Simulation summary

HfTiGe2Si2 (F222), tungsten substituting for hafnium, 25% W doping by r2SCAN → density of electronic states g(E) within roughly 0.4 eV on either side of the Fermi level 0.292 states/eV per atom
TaVC2 (R-3m) by optB86b-vdW → density of electronic states g(E) within roughly 0.4 eV on either side of the Fermi level 0.423 states/eV per atom
Mn3AlC (Pm-3m), B substituting for C, 25% B by r2SCAN → density of electronic states g(E) within roughly 0.4 eV on either side of the Fermi level 0.679 states/eV per atom, electron spin polarization in an energy window around EF -33.06 %, net spin magnetisation per cell 26.77 μ_B, highest spin moment of any atom 2.420 μ_B
SrAu5 (P6/mmm) by LDA+SOC → density of electronic states g(E) within roughly 0.4 eV on either side of the Fermi level 0.356 states/eV per atom
PtNiAl2 (I4/mmm), neutral platinum on the nickel site, 32-atom simulation cell by LDA → density of electronic states g(E) within roughly 0.4 eV on either side of the Fermi level 0.390 states/eV per atom
TaNb2N3 (P-6m2), vanadium substituting for niobium, biaxial ε∥ = +1.5% on (0001), doping level 1/8 by PBEsol → density of electronic states g(E) within roughly 0.4 eV on either side of the Fermi level 0.163 states/eV per atom
Ba2WReO6 (Fm-3m), neutral barium vacancy, 30-atom simulation cell by PBEsol → density of electronic states g(E) within roughly 0.4 eV on either side of the Fermi level 0.379 states/eV per atom
NbW3S8 (Pm) by GFN1-xTB (tight binding) (remark: doubtful: it relaxed to a cell whose proportions differ from the given one's by over 8%) → density of electronic states g(E) within roughly 0.4 eV on either side of the Fermi level 0.510 states/eV per atom
C54 TiSi2 (Fddd), under +1% of biaxial strain in the (001) plane by PBE → density of electronic states g(E) within roughly 0.4 eV on either side of the Fermi level 0.371 states/eV per atom
Sr3HfTa2O9 (Cmmm) by PBEsol → density of electronic states g(E) within roughly 0.4 eV on either side of the Fermi level 0.178 states/eV per atom
HfTaC2 (P4/mmm) by WC → density of electronic states g(E) within roughly 0.4 eV on either side of the Fermi level 0.246 states/eV per atom
PdNiGeSi (Pm), aluminum substituting for germanium (next to 2 Ge, 2 Ni and 4 Pd), on 1 of 8 sublattice sites by PBEsol → density of electronic states g(E) within roughly 0.4 eV on either side of the Fermi level 0.283 states/eV per atom
ordered NiSi0.25Ge0.75 (Pm) by PBE → density of electronic states g(E) within roughly 0.4 eV on either side of the Fermi level 0.323 states/eV per atom, mixing enthalpy with respect to Pnma NiGe and Pnma NiSi 7.603 meV/atom
Ge (I4_1/amd), biaxially strained by +0.5% in the (001) plane by LDA → density of electronic states g(E) within roughly 0.4 eV on either side of the Fermi level 0.030 states/eV per atom
AlBNSb (R3m) by PBE → density of electronic states g(E) within roughly 0.4 eV on either side of the Fermi level 0.146 states/eV per atom
pyrite-type PdAs2, gold substituting for palladium, on 1 of 8 sublattice sites by optB88-vdW → density of electronic states g(E) within roughly 0.4 eV on either side of the Fermi level 0.302 states/eV per atom